DFT results

MoOCl4* + Si(CH3)3* → MoOCl3* + SiCl(CH3)3* on Mo(110); optB88-vdW//rev-vdW-DF2 (remark: this method puts whole depositions too far uphill); reaction energy (each species adsorbed separately): 0.39 eV
CH3C(CH)CC(CH)CH3(a) → CH3C(C)CC(CH)CH3(a) + H(a) on the Ru(10-11) facet; optB88-vdW//rev-vdW-DF2 (remark: not checked against measurements); reaction energy (each species adsorbed separately): -0.24 eV